First-principles data

With PBEsol, we obtain for SnPbZr2O6 in Pmm2 an effective mass of electrons of 0.35 m_0.
With rev-vdW-DF2, we obtain for ZnGe2ZrO5 in P3m1 (remark: doubtful: the gap is so narrow that the bands may be inverted) an effective mass of electrons of 0.71 m_0.
With PBE, we obtain for ZnInAlO4 in Imma an effective mass of electrons of 0.24 m_0.
With PBE+D3, we obtain for alpha-beryllium chloride an effective mass of electrons of 0.67 m_0.
Calculations on lithium gallium selenide (LiGaSe2) in Ama2 with revPBE yield an effective mass of electrons of 0.16 m_0.
Calculations on PbZrO3 in Amm2 (+0.8% biaxial strain in the (010) plane) with PBEsol yield an effective mass of electrons of 0.35 m_0.
Calculations on delafossite copper aluminum oxide in R-3m with PBE yield an effective mass of electrons of 0.65 m_0.
Calculations on natroxalate (NaCO2) (+0.5% [010] uniaxial strain) with PBEsol yield an effective mass of electrons of 2.89 m_0.
With PBE, we obtain for ScGaAl2N4 in Pm (+1.6% biaxial strain in the (001) plane, other dimensions held) an effective mass of electrons of 0.29 m_0.
Calculations on ScIn3O6 in Cm (keeping the ScGa3O6 lattice) with TPSS yield an effective mass of electrons of 0.24 m_0.
With r²SCAN+D3(BJ), we obtain for Al4As3Sb in Cm ((010) plane strained biaxially by +1%) (remark: doubtful) an effective mass of electrons of 0.13 m_0.
With PBEsol, we obtain for CaSrF2I2 in R-3m an effective mass of electrons of 0.77 m_0.